crystal & system & functional & remark & result \\
\hline
[Co(H2O)6]3+ + Br- = [CoBr(H2O)5]2+ + H2O (aqueous) & - & r2SCAN-D4/SMD//B3LYP-D4 with no outer waters & the same calculation in ωB97M-V/SMD missed its lab check; the method's mean absolute error on like measurements is 10.1 log units; a species may have a lower form & common logarithm of the equilibrium binding constant at 25 °C 12.6 \\
complex formation equilibrium [In(C2H8N2)2(H2O)2]³⁺ + C2H8N2 ⇄ [In(C2H8N2)3]³⁺ + 2 H2O in aqueous medium & ligand, in any protonation state: ethylenediamine & ωB97M-V/SMD//B3LYP-D4 with 12 explicit outer waters & this method missed its lab check; the method's mean absolute error on like measurements is 2.5 log units; a structure keeps a stray imaginary mode & common logarithm of the equilibrium binding constant at 25 °C 6.0; standard Gibbs energy of reaction (Δ_rG°) at 25 °C -34.2 kJ/mol \\
complex-formation step [Sn(NO3)(H2O)3]⁺ + NO3⁻ → [Sn(NO3)2(H2O)2] + H2O in aqueous medium & ligand, in any protonation state: nitrate & ωB97M-V/C-PCM//B3LYP-D4 with no outer waters & the same calculation in ωB97M-V/SMD missed its lab check & common logarithm of the equilibrium binding constant at 25 °C 5.6 \\
aqueous-phase ligand exchange [Ni(C5H7O2)(H2O)4]⁺ + C5H7O2⁻ → [Ni(C5H7O2)2(H2O)2] + 2 H2O & ligand, in any protonation state: acetylacetonate & PBE0-D3(BJ)/SMD//B3LYP-D4 with 12 explicit outer waters & the same calculation in ωB97M-V/SMD missed its lab check; the method's mean absolute error on like measurements is 3.3 log units & common logarithm of the equilibrium binding constant at 25 °C 7.9 \\
displacement of 2 H2O from aqueous [Sn(C2O4)(H2O)2] by C2O4²⁻ to form [Sn(C2O4)2]²⁻ & ligand, in any protonation state: oxalate & r2SCAN-D4/SMD//B3LYP-D4 with 12 explicit outer waters & the same calculation in ωB97M-V/SMD missed its lab check; the method's mean absolute error on like measurements is 2.9 log units & common logarithm of the equilibrium binding constant at 25 °C 8.6 \\
aqueous equilibrium [Ca(H2O)8]²⁺ + C2H4O7P2⁴⁻ ⇌ [Ca(C2H4O7P2)(H2O)5]²⁻ + 3 H2O & ligand, in any protonation state: 1-hydroxyethane-1,1-diphosphonate & ωB97M-V/SMD//B3LYP-D4 with 12 explicit outer waters & this method missed its lab check; the method's mean absolute error on like measurements is 2.5 log units & common logarithm of the equilibrium binding constant at 25 °C 10.1; standard Gibbs energy of reaction (Δ_rG°) at 25 °C -57.5 kJ/mol \\
the aqueous equilibrium [GeF2(H2O)] + F⁻ ⇌ [GeF3]⁻ + H2O & - & ωB97M-V/SMD//B3LYP-D4 with no outer waters & this method missed its lab check; the method's mean absolute error on like measurements is 9.3 log units & common logarithm of the equilibrium binding constant at 25 °C 19.4; standard Gibbs energy of reaction (Δ_rG°) at 25 °C -110.8 kJ/mol \\
reaction [Sn(H2O)5]²⁺ + C2H8N2 ⇌ [Sn(C2H9N2)(OH)(H2O)3]²⁺ + H2O in aqueous solution & ligand, in any protonation state: ethylenediamine & r2SCAN-D4/SMD//B3LYP-D4 with no outer waters & the same calculation in ωB97M-V/SMD missed its lab check; the method's mean absolute error on like measurements is 10.1 log units & common logarithm of the equilibrium binding constant at 25 °C 12.7 \\
reaction [Ge(H2O)4]²⁺ + F⁻ ⇌ [GeF(H2O)2]⁺ + 2 H2O in aqueous solution & - & r2SCAN-D4/SMD//B3LYP-D4 with no outer waters & the same calculation in ωB97M-V/SMD missed its lab check; the method's mean absolute error on like measurements is 10.1 log units & common logarithm of the equilibrium binding constant at 25 °C 28.9 \\
reaction [Au(C2H3N3)(H2O)3]³⁺ + C2H3N3 ⇌ [Au(C2H3N3)2(H2O)2]³⁺ + H2O in aqueous solution & ligand, in any protonation state: 1,2,4-triazole & ωB97M-V/SMD//B3LYP-D4 with no outer waters & this method missed its lab check; the method's mean absolute error on like measurements is 9.3 log units & common logarithm of the equilibrium binding constant at 25 °C 13.2; standard Gibbs energy of reaction (Δ_rG°) at 25 °C -75.2 kJ/mol \\
aqueous equilibrium [Cu(NO3)2(H2O)2]⁻ + NO3⁻ ⇌ [Cu(NO3)3(H2O)]²⁻ + H2O & ligand, in any protonation state: nitrate & ωB97M-V/SMD//B3LYP-D4 with 12 explicit outer waters & this method missed its lab check; the method's mean absolute error on like measurements is 2.5 log units & common logarithm of the equilibrium binding constant at 25 °C -0.8; standard Gibbs energy of reaction (Δ_rG°) at 25 °C 4.7 kJ/mol \\
displacement of 2 H2O from [Zn(H2O)6]²⁺(aq) by C7H4O3²⁻(aq) to form [Zn(C7H4O3)(H2O)4](aq) & ligand, in any protonation state: salicylate & ωB97M-V/SMD//B3LYP-D4 with no outer waters & this method missed its lab check; the method's mean absolute error on like measurements is 9.3 log units & common logarithm of the equilibrium binding constant at 25 °C 18.4; standard Gibbs energy of reaction (Δ_rG°) at 25 °C -104.8 kJ/mol \\
aqueous equilibrium [Bi(SO4)(H2O)6]⁺ + SO4²⁻ ⇌ [Bi(SO4)2(H2O)6]⁻ & ligand, in any protonation state: sulfate & PBE0-D3(BJ)/SMD//B3LYP-D4 with no outer waters & the same calculation in ωB97M-V/SMD missed its lab check; the method's mean absolute error on like measurements is 10.0 log units & common logarithm of the equilibrium binding constant at 25 °C 10.0 \\
the aqueous equilibrium [Fe(H2O)6]³⁺ + C6H6NO6³⁻ ⇌ [Fe(C6H6NO6)(H2O)2] + 4 H2O & ligand, in any protonation state: nitrilotriacetate & LC-ωPBE-D3(BJ)/SMD//B3LYP-D4 with no outer waters & the same calculation in ωB97M-V/SMD missed its lab check; the method's mean absolute error on like measurements is 10.4 log units & common logarithm of the equilibrium binding constant at 25 °C 53.7 \\
the aqueous equilibrium [Pb(C2H3O2)(H2O)3]⁺ + C2H3O2⁻ ⇌ [Pb(C2H3O2)2(H2O)] + 2 H2O & ligand, in any protonation state: acetate & LC-ωPBE-D3(BJ)/SMD//B3LYP-D4 with no outer waters & the same calculation in ωB97M-V/SMD missed its lab check; the method's mean absolute error on like measurements is 10.4 log units & common logarithm of the equilibrium binding constant at 25 °C 7.3 \\
ligand-exchange equilibrium [Ce(H2O)8]³⁺ + C2O4²⁻ ⇄ [Ce(C2O4)(H2O)7]⁺ + H2O in aqueous medium & ligand, in any protonation state: oxalate & ωB97M-V/SMD//B3LYP-D4 with no outer waters & this method missed its lab check; the method's mean absolute error on like measurements is 9.3 log units & common logarithm of the equilibrium binding constant at 25 °C 14.2; standard Gibbs energy of reaction (Δ_rG°) at 25 °C -81.1 kJ/mol \\
the aqueous equilibrium [Ce(H2O)8]³⁺ + C3H5O3⁻ ⇌ [Ce(C3H5O3)(H2O)7]²⁺ + H2O & ligand, in any protonation state: L-lactate & ωB97M-V/SMD//B3LYP-D4 with no outer waters & this method missed its lab check; the method's mean absolute error on like measurements is 9.3 log units & common logarithm of the equilibrium binding constant at 25 °C 7.0; standard Gibbs energy of reaction (Δ_rG°) at 25 °C -40.1 kJ/mol \\
aqueous equilibrium [Ce(H2O)8]³⁺ + H2NSO3⁻ ⇌ [Ce(H2NSO3)(H2O)8]²⁺ & ligand, in any protonation state: sulfamate & ωB97M-V/SMD//B3LYP-D4 with 12 explicit outer waters & this method missed its lab check; the method's mean absolute error on like measurements is 2.5 log units & common logarithm of the equilibrium binding constant at 25 °C 4.0; standard Gibbs energy of reaction (Δ_rG°) at 25 °C -23.0 kJ/mol \\
the aqueous equilibrium [La(C3H2O4)(H2O)8]⁺ + C3H2O4²⁻ ⇌ [La(C3H2O4)2(H2O)7]⁻ + H2O & ligand, in any protonation state: malonate & PBE0-D3(BJ)/SMD//B3LYP-D4 with 12 explicit outer waters & the same calculation in ωB97M-V/SMD missed its lab check; the method's mean absolute error on like measurements is 3.3 log units & common logarithm of the equilibrium binding constant at 25 °C 0.2 \\
anation of [Ce(H2O)8]³⁺ by NO3⁻ in aqueous medium to yield [Ce(NO3)(H2O)7]²⁺ and H2O & ligand, in any protonation state: nitrate & LC-ωPBE-D3(BJ)/SMD//B3LYP-D4 with no outer waters & the same calculation in ωB97M-V/SMD missed its lab check; the method's mean absolute error on like measurements is 10.4 log units & common logarithm of the equilibrium binding constant at 25 °C 2.2 \\
formation of [Cu(C5H7O2)2]⁻ from [Cu(C5H7O2)(H2O)] and C5H7O2⁻ in aqueous solution with release of H2O & ligand, in any protonation state: acetylacetonate & r2SCAN-D4/SMD//B3LYP-D4 with 12 explicit outer waters & the same calculation in ωB97M-V/SMD missed its lab check; the method's mean absolute error on like measurements is 2.9 log units & common logarithm of the equilibrium binding constant at 25 °C 5.1 \\
displacement of 2 H2O from [VO(H2O)5]²⁺(aq) by C4H4O6²⁻(aq) to form [VO(C4H4O6)(H2O)3](aq) & ligand, in any protonation state: L-tartrate & PBE0-D3(BJ)/SMD//B3LYP-D4 with 12 explicit outer waters & the same calculation in ωB97M-V/SMD missed its lab check; the method's mean absolute error on like measurements is 3.3 log units; a structure keeps a stray imaginary mode & common logarithm of the equilibrium binding constant at 25 °C 10.6 \\
reaction [Co(H2O)6]²⁺ + C7H5O2⁻ ⇌ [Co(C7H5O2)(H2O)5]⁺ + H2O in aqueous solution & ligand, in any protonation state: benzoate & PBE0-D3(BJ)/SMD//B3LYP-D4 with 12 explicit outer waters & the same calculation in ωB97M-V/SMD missed its lab check; the method's mean absolute error on like measurements is 3.3 log units & common logarithm of the equilibrium binding constant at 25 °C 5.3 \\
the aqueous equilibrium [Ce(H2O)8]³⁺ + H2P2O7²⁻ ⇌ [Ce(H2P2O7)(H2O)7]⁺ + H2O & ligand, in any protonation state: pyrophosphate & r2SCAN-D4/SMD//B3LYP-D4 with no outer waters & the same calculation in ωB97M-V/SMD missed its lab check; the method's mean absolute error on like measurements is 10.1 log units; Ce's f orbital was held fixed, which can move it by several kJ/mol & common logarithm of the equilibrium binding constant at 25 °C 15.0 \\